1. Ge3 N8 Si3 (space group R3), -3.6% biaxial strain in the (0001) plane: PBE ⟨σ∥⟩ (tension positive) -19.53 GPa
2. Si2GeSn (space group P-4m2), -1% biaxial strain in the (110) plane: LDA E(ε) − E(0) 1.929 meV per atom, ⟨σ∥⟩ (tension positive) -1.317 GPa